First-principles data

Q: What does GGA-PBEsol give for L12 PdCu3 (Pm-3m, no. 221) (+2% (001) biaxial strain) (remark: without LO-TO splitting)?
A: The top zone-centre optical mode is 248 cm-1.